{"formula": "CaMg5La4", "sg": "P2/m, #10", "xc": "DFT-r2SCAN", "remark": "doubtful: the cell and its end members may not have kept one structure", "enthalpy of mixing ΔH_mix from the R-3m end members Ca3La2 and Mg3La2 [meV/atom]": -15.00}